Task: estimate the vdW-DF3-opt2 result for ordered In0.5Ga0.5AlBSb3 in Cm (remark: doubtful: it includes the strain energy of another functional's geometry).
Answer: energy of mixing from InAlBSb3 and GaAlBSb3 in the P3m1 structure 4.402 meV/atom